formula, symmetry, functional, magnetic moment per atom [μB/atom]
Au₂Be₃, #139, r²SCAN, 0.0
AgAu₂I₃, #20, r2SCAN+rVV10, 0.0
NaAs₄O₆I, #191, r2SCAN+rVV10, 0.0
BaCu₂As₂, #129, r²SCAN, 0.0
NaSr₂As, #166, HSE, 0.0
RbVCl6, R-3, r2SCAN+rVV10, 0.0
NaCaPt₂P₂, #44, GGA-PBE, 0.0
KNaMg2F6, R3, r²SCAN, 0.0
PCl₃, #148, r2SCAN+D4, 0.0
BaCuP, #187, r2SCAN+rVV10, 0.0
LiSrSn2, Cmcm, r²SCAN, 0.0
Pb₃HfSiSe₇, #173, r²SCAN, 0.0
LiCaCu2P2, P-3m1, r²SCAN, 0.0
TlPb₂SbTe₄, #65, r2SCAN+rVV10, 0.0
BiBr2F, Cmc21, optB86b-vdW, 0.0
MgCuSn, #129, r²SCAN, 0.0